First-principles data

With SOGGA, we obtain for tetragonal Nb$_5$Ir$_4$Pd [#123] an average DOS within approximately ±0.2 eV of the Fermi level of 0.830 states/eV per atom.